Simulation summary

Calculations on a neutral missing Zn atom (site 2 of 2) in MgZnO₂ [#65] (periodic cell with 24 atoms) with PBEsol+D3(BJ) (remark: doubtful: the moment doesn't fit the electron count, so bands are partly filled on this k-mesh) yield a total spin moment per cell of 1.271 Bohr magnetons and a largest on-site spin moment of 0.175 Bohr magnetons.
Calculations on an Ag dopant on a Mo site (site 1 of 2) in beta-MgMoO₄ [#12] (1/4 substitution) with mBJ yield a total spin moment per cell of 3 Bohr magnetons and a largest on-site spin moment of 0.753 Bohr magnetons.
With r²SCAN, we obtain for a Ti dopant on a W site in 2H-WTe₂ (12.5% Ti doping) (remark: doubtful: the moment doesn't fit the electron count, so bands are partly filled on this k-mesh) a total spin moment per cell of 1.444 Bohr magnetons and a largest on-site spin moment of 0.285 Bohr magnetons.
Calculations on a S dopant on an O site (5-fold site) in orthorhombic perovskite YbCrO₃ (1/24 substitution) with PBEsol (remark: 4f levels left out; 4f moments left out) yield a total spin moment per cell of 24 Bohr magnetons and a largest on-site spin moment of 2.746 Bohr magnetons.
With rVV10, we obtain for a Mg dopant on a Ge site in orthorhombic CuGeO₃ (1/6 substitution) (remark: not the ground state) a total spin moment per cell of 4 Bohr magnetons and a largest on-site spin moment of 0.565 Bohr magnetons.
With WC, we obtain for B substituting for Si (6-fold site) in BaSi4O9 [P-6c2] (1 in 8) a total spin moment per cell of 1 Bohr magnetons and a largest on-site spin moment of 0.582 Bohr magnetons.
Calculations on a neutral missing Re atom in Sr₂CoReO₆ [#14] (periodic cell with 40 atoms) with SCAN+rVV10 (remark: not the ground state) yield a total spin moment per cell of 14.99 Bohr magnetons and a largest on-site spin moment of 2.958 Bohr magnetons.
Calculations on a neutral Si vacancy (site 4 of 7) in Sn5Si7 [Pmm2] (24-atom cell) with mBEEF yield a total spin moment per cell of 0.077 Bohr magnetons and a largest on-site spin moment of 0.015 Bohr magnetons.
Calculations on an Au dopant on a Cd site in KNaCdSnS₄ [#82] (1/4 substitution) with PBEsol+SOC yield a total spin moment per cell of 0.991 Bohr magnetons, a largest on-site spin moment of 0.288 Bohr magnetons and a magnitude of the largest atomic orbital magnetic moment of 0.164 Bohr magnetons.
Calculations on a Cr dopant on a vanadium site in VPt₉Pd₂ [#123] (1/4 substitution) with OFR2 (remark: doubtful) yield a total spin moment per cell of 4.628 Bohr magnetons.
Calculations on an Ag dopant on a Pb site in PbTi₃O₇ [#11] (1/4 substitution) with LDA yield a total spin moment per cell of 0.998 Bohr magnetons and a largest on-site spin moment of 0.366 Bohr magnetons.
Calculations on an Au dopant on a Ti site in orthorhombic perovskite BaTiO₃ (1/6 substitution) with PBEsol yield a total spin moment per cell of 1 Bohr magnetons and a largest on-site spin moment of 0.349 Bohr magnetons.
Calculations on a neutral O vacancy (next to 1 Hf and 2 Ti) in Hf2TiVO8 [Pmmm] (36-atom cell) with r2SCAN+rVV10 yield a total spin moment per cell of 5 Bohr magnetons and a largest on-site spin moment of 1.295 Bohr magnetons.
With PBEsol, we obtain for a P dopant on a Ru site in Ba₂LaRuO₆ [#2] (1/4 substitution) (remark: not the ground state) a total spin moment per cell of 9 Bohr magnetons and a largest on-site spin moment of 1.651 Bohr magnetons.
With r²SCAN, we obtain for a neutral Sb vacancy in double perovskite Cs2NaSbCl6 [Fm-3m] (40-atom cell) (remark: doubtful: two programs disagree under PBEsol) a total spin moment per cell of 1 Bohr magnetons.
Calculations on N substituting for O (5-fold site) in La2FeAlO6 [C2/m] (16.7% N) with PBEsol (remark: doubtful) yield a total spin moment per cell of 4 Bohr magnetons and a largest on-site spin moment of 2.713 Bohr magnetons.
Calculations on Br substituting for O (next to 1 W) in wolframite-type MgWO4 [P2/c] (1 in 16) with r2SCAN+D3(BJ) yield a total spin moment per cell of 1 Bohr magnetons.
With r²SCAN, we obtain for a Pd dopant on a Rh site in RhTeBr [#156] (1/9 substitution) (remark: doubtful) a total spin moment per cell of 0.407 Bohr magnetons and a largest on-site spin moment of 0.133 Bohr magnetons.
With rVV10, we obtain for P substituting for Se (site 1 of 4) in In3GaSe4 [P-6m2] (1 in 24) (remark: doubtful) a total spin moment per cell of 0.124 Bohr magnetons and a largest on-site spin moment of 0.030 Bohr magnetons.
With PBE0, we obtain for P substituting for O in delafossite AgAlO2 [R-3m] (1 in 26) a total spin moment per cell of 1 Bohr magnetons and a largest on-site spin moment of 0.382 Bohr magnetons.
With HSE06, we obtain for a Sn dopant on an As site (site 2 of 3) in In₆NAs₅ [#8] (1/15 substitution) (remark: doubtful) a total spin moment per cell of 0.500 Bohr magnetons and a largest on-site spin moment of 0.135 Bohr magnetons.
Calculations on a neutral missing P atom (site 3 of 3) in InGa₆P₇ [#146] (periodic cell with 28 atoms) with PBEsol+D3(BJ) (remark: doubtful: the moment doesn't fit the electron count, so bands are partly filled on this k-mesh) yield a total spin moment per cell of 0.777 Bohr magnetons and a largest on-site spin moment of 0.051 Bohr magnetons.
With LDA+U, we obtain for a neutral Ba vacancy (next to 9 O) in Ba2CrO3F [P4/nmm] (28-atom cell) a total spin moment per cell of 10 Bohr magnetons and a largest on-site spin moment of 2.824 Bohr magnetons.
Calculations on a neutral P vacancy in B6PAs3Sb2 [P3m1] (48-atom cell) with PBEsol yield a total spin moment per cell of 1 Bohr magnetons.